We ran B3LYP-D4/C-PCM on Si–O bond cleavage by H3PO4 in the low-k organosilicate cluster model Si(CH3)F2-OSiH3 in aqueous solution (3 further explicit waters, etchant at 1 mol/L, associative path) (remark: this method missed its lab check) and found that its Gibbs free energy increase at 25 °C between the two points that define the ωB97M-V barrier is 62.9 kJ mol⁻¹.
When the aqueous cleavage of the Si-H bond of SiH(CH3)2-H (a cluster model of hydrogen-rich SiC or SiCO) by OH⁻ (3 further explicit waters, etchant at 1 mol/L, associative path) is calculated with B3LYP-D4/C-PCM (remark: this method missed its lab check), the Gibbs free energy increase at 25 °C between the two points that define the ωB97M-V barrier is 99.5 kJ mol⁻¹.